When GaAlAsBi [I2₁2₁2₁, orthorhombic] (on the lattice of GaAlAsSb) is calculated with PBEsol, the compression modulus is 67 GPa.
When In4Ga3AlN8 [Pm] is calculated with MACE-MPA-0 (machine-learned potential), the compression modulus is 123 GPa.